PET-OMat-S (machine-learned potential) predicts that Ti2SiC in R3m, #160 has a G_Hill of 106.0 GPa, an isotropic Young's modulus in the Voigt–Reuss–Hill (VRH) scheme of 261.2 GPa, a second-order elastic constant C11 of 284.5 GPa, a second-order elastic constant C12 of 88.67 GPa, a second-order elastic constant C13 of 93.78 GPa and a second-order elastic constant C33 of 350.6 GPa. rVV10 gives AuSbO4 in C2/c, #15 a G_Hill of 19.44 GPa, an isotropic Young's modulus in the Voigt–Reuss–Hill (VRH) scheme of 49.53 GPa, a Poisson's ratio (Voigt–Reuss–Hill average) of 0.274, a speed of sound (longitudinal, polycrystalline) of 3.168 km/s and a polycrystalline shear wave velocity of 1.767 km/s. PET-MAD-S 1.6 (machine-learned potential) gives In2GaAsBi2 in I-4m2 a G_Hill of 21.58 GPa, an isotropic Young's modulus in the Voigt–Reuss–Hill (VRH) scheme of 55.45 GPa, a second-order elastic constant C11 of 74.14 GPa, a second-order elastic constant C12 of 20.49 GPa, a second-order elastic constant C13 of 33.96 GPa and a second-order elastic constant C33 of 61.15 GPa. PET-OMAD-S (machine-learned potential) gives CuRh2Ge in Fm-3m, #225 a G_Hill of 68.60 GPa, an isotropic Young's modulus in the Voigt–Reuss–Hill (VRH) scheme of 185.4 GPa, a second-order elastic constant C11 of 263.3 GPa, a second-order elastic constant C12 of 180.1 GPa, a second-order elastic constant C44 of 95.91 GPa and a Poisson's ratio (Voigt–Reuss–Hill average) of 0.351. PET-OMat-S (machine-learned potential) predicts that GaAu7 in Fm-3m, #225 has a G_Hill of 7.38 GPa, an isotropic Young's modulus in the Voigt–Reuss–Hill (VRH) scheme of 21.70 GPa, a second-order elastic constant C11 of 127.8 GPa, a second-order elastic constant C12 of 121.3 GPa, a second-order elastic constant C44 of 12.57 GPa and a Poisson's ratio (Voigt–Reuss–Hill average) of 0.471. PET-OMat-S (machine-learned potential) predicts that In2Mn in P4/mmm, #123 has a G_Hill of 50.27 GPa, an isotropic Young's modulus in the Voigt–Reuss–Hill (VRH) scheme of 134.1 GPa, a second-order elastic constant C11 of 199.3 GPa, a second-order elastic constant C12 of 65.14 GPa, a second-order elastic constant C13 of 103.2 GPa and a second-order elastic constant C33 of 323.9 GPa. PET-OMAD-S (machine-learned potential) gives AgZnCa3Ba in Imm2, #44 a G_Hill of 13.81 GPa, an isotropic Young's modulus in the Voigt–Reuss–Hill (VRH) scheme of 34.47 GPa, a maximum zone-centre phonon frequency ω_max of the modelled cell of 177.5 cm^-1, an energy of mixing ΔE_mix (reference states: BaCa3Zn2 and BaCa3Ag2, both in space group P4mm) of 2.290 meV per atom, a Poisson's ratio (Voigt–Reuss–Hill average) of 0.248 and a speed of sound (longitudinal, polycrystalline) of 3.319 km/s. N12 predicts that Ag2K2SeTe in P-6m2, #187 has a G_Hill of 14.30 GPa, an isotropic Young's modulus in the Voigt–Reuss–Hill (VRH) scheme of 36.22 GPa, a second-order elastic constant C11 of 71.65 GPa, a second-order elastic constant C12 of 36.31 GPa, a second-order elastic constant C13 of 9.79 GPa and a second-order elastic constant C33 of 24.32 GPa. PBEsol predicts that InCuCl4 in I-4, #82 has a G_Hill of 4.29 GPa, an isotropic Young's modulus in the Voigt–Reuss–Hill (VRH) scheme of 10.10 GPa, a second-order elastic constant C11 of 7.72 GPa, a second-order elastic constant C12 of 0.98 GPa and a second-order elastic constant C13 of 5.92 GPa. PET-OMAD-S (machine-learned potential) predicts that HfNb2TaN4 in Pmm2, #25 has a G_Hill of 185.2 GPa, an isotropic Young's modulus in the Voigt–Reuss–Hill (VRH) scheme of 457.5 GPa, a Poisson's ratio (Voigt–Reuss–Hill average) of 0.235, a speed of sound (longitudinal, polycrystalline) of 6.832 km/s, a polycrystalline shear wave velocity of 4.020 km/s and a θ_D from the mean sound velocity of 598.4 K. MACE-MPA-0 (machine-learned potential) predicts that Ta3B2S in P6_3/mmc, #194 has a G_Hill of 134.0 GPa, an isotropic Young's modulus in the Voigt–Reuss–Hill (VRH) scheme of 338.9 GPa, a second-order elastic constant C11 of 411.9 GPa, a second-order elastic constant C12 of 138.9 GPa, a second-order elastic constant C13 of 179.3 GPa and a second-order elastic constant C33 of 340.7 GPa. EAM (force field) gives PtCo3Fe2 in P4mm, #99 (remark: doubtful: it relaxed to a cell whose proportions differ from the given one's by over 8%) a G_Hill of 74.66 GPa, an isotropic Young's modulus in the Voigt–Reuss–Hill (VRH) scheme of 201.2 GPa, a second-order elastic constant C11 of 261.6 GPa, a second-order elastic constant C12 of 205.1 GPa, a second-order elastic constant C13 of 194.8 GPa and a second-order elastic constant C33 of 262.7 GPa.